According to WC, ordered Al0.25Ga0.75N in P-43m, No. 215 (remark: doubtful: it includes the strain energy of another functional's geometry) has an alloy formation enthalpy from the F-43m parent compounds AlN and GaN of 0.960 meV/atom.